## melt-quenched amorphous InGaZnO4 (quench rate 3 K/ps), O atom (neighbours Ga at 1.87 Å (which has 4 O), Zn at 1.89 Å (4 O), Zn at 1.94 Å (4 O); 2.39 Å from the defect) at interstitial H (charge 0; as H on metal; nearest metals Zn at 1.8 Å, Ga at 2.2 Å, Zn at 2.4 Å, Zn at 2.6 Å and Ga at 2.7 Å)
LAK on r²SCAN geometries results
remark: a learned potential made the glass; this form is never the stable one in HSE06
s-projected atomic spin population (PAW sphere): 0.004 electrons
l = 1 projected spin population in the atom's PAW augmentation sphere: 0.131 electrons